the Y-Ni-Cu compound Y2NiCu in P2_1/m, no. 11 was studied in r2SCAN, where its size of the Cu NMR quadrupolar coupling CQ equals 26.2 MHz and its highest NQR transition frequency for Cu equals 13.3 MHz.

the Sr-Ca-Cu-Ga compound SrCaCu2Ga2 in P-3m1, no. 164 was studied in r2SCAN, where its size of the Ca NMR quadrupolar coupling CQ equals 0.067 MHz, its highest NQR transition frequency for Ca equals 0.014 MHz, its EFG Vzz (Cu) equals 4.41 ×10²¹ V/m², its (Vxx − Vyy)/Vzz at the Cu site equals 0.00, its size of the Cu NMR quadrupolar coupling CQ equals 23.4 MHz and its highest NQR transition frequency for Cu equals 11.7 MHz.

the rubidium potassium lead fluoride RbK2Pb2F7 in C2/m, no. 12 was studied in r2SCAN, where its size of the K NMR quadrupolar coupling CQ equals 5.05 MHz, its highest NQR transition frequency for K equals 2.63 MHz, its EFG Vzz (Pb) equals -12.2 ×10²¹ V/m² and its (Vxx − Vyy)/Vzz at the Pb site equals 0.13.

Hf2NbNi in P4/mmm was studied in r2SCAN, where its size of the Nb NMR quadrupolar coupling CQ equals 31.3 MHz, its highest NQR transition frequency for Nb equals 5.22 MHz, its EFG Vzz (Ni) equals -2.71 ×10²¹ V/m², its (Vxx − Vyy)/Vzz at the Ni site equals 0.00, its size of the Ni NMR quadrupolar coupling CQ equals 10.6 MHz and its highest NQR transition frequency for Ni equals 5.30 MHz.